DFT results

ScIn$_4$GaN$_6$ [No. 143], substitutional Ge impurity at the In site (GeIn) (site 1 of 2), on 1 of 12 sublattice sites
functional: PBEsol
theoretical widest band gap in the vicinity of the Fermi level: 0.878 eV
theoretical energy gap between occupied and unoccupied states: 0.000 eV